Calculated properties

At the the study of a defect in HSE06 (with r2SCAN+rVV10's lattice and size correction) level, substitutional Ti on the Bi site (Ti$_{\mathrm{Bi}}$) in Bi$_{2}$Te$_{3}$ [R-3m, rhombohedral] shows a defect's donor level by HSE06, below the conduction-band bottom of 0.57 eV and a defect's deepest level by HSE06, from the nearer band edge of 0.29 eV.